First-principles data

formula, space group, case, method, result
GeSi₂, I4₁/amd, +2% uniaxial strain along [100], Tersoff (force field), "ΔE vs. the undeformed cell 3.723 meV atom⁻¹; σ (uniaxial, tension positive) 2.877 GPa"
TiO2, Pna21, +1% uniaxial strain along [010], r2SCAN, "ΔE vs. the undeformed cell 0.278 meV atom⁻¹; σ (uniaxial, tension positive) 0.374 GPa"
ordered Ba₀.₅Ca₀.₅As, P-6m2, -1% uniaxial strain along [1-100], r2SCAN, "ΔE vs. the undeformed cell 0.594 meV atom⁻¹; σ (uniaxial, tension positive) -0.599 GPa"
In2AlAsSb2, P3m1, +1% biaxial strain in the (0001) plane, PBEsol, ΔE vs. the undeformed cell 1.875 meV atom⁻¹; average in-plane stress (tensile positive) 0.971 GPa
ordered SrBr₀.₇₅Cl₁.₂₅, Pm, +3.6% shear strain between [100] and [010], r2SCAN, ΔE vs. the undeformed cell 1.261 meV atom⁻¹; shear stress 0.348 GPa
ScIn₃AlN₅, R3m, +3% uniaxial strain along [1-100], SevenNet-l3i5 (machine-learned potential), "ΔE vs. the undeformed cell 6.025 meV atom⁻¹; σ (uniaxial, tension positive) 4.428 GPa"
Sn2Pb3Si3, Cmm2, -1% biaxial strain in the (001) plane, PET-MAD-S 1.6 (machine-learned potential), ΔE vs. the undeformed cell 1.248 meV atom⁻¹; average in-plane stress (tensile positive) -0.633 GPa
Ga₂GeTe, I-42d, +1% biaxial strain in the (001) plane, optPBE-vdW, ΔE vs. the undeformed cell 1.193 meV atom⁻¹; average in-plane stress (tensile positive) 0.683 GPa
Na₂SrPbCl₆, R3, +2.25% shear strain between [11-20] and [1-100], r2SCAN, ΔE vs. the undeformed cell 0.343 meV atom⁻¹; shear stress 0.172 GPa
YPdP, P6₃/mmc, +3% biaxial strain in the (0001) plane, PET-OMat-S (machine-learned potential), ΔE vs. the undeformed cell 25.83 meV atom⁻¹; average in-plane stress (tensile positive) 7.071 GPa
Ag₂Al₂STeSe₂, C2, +0.5% biaxial strain in the (001) plane, PET-OMAD-S (machine-learned potential), ΔE vs. the undeformed cell 0.255 meV atom⁻¹; average in-plane stress (tensile positive) 0.340 GPa
BaSbO₃, R-3, -2.25% biaxial strain in the (11-20) plane, SevenNet-0 (machine-learned potential), ΔE vs. the undeformed cell 9.512 meV atom⁻¹; average in-plane stress (tensile positive) -4.410 GPa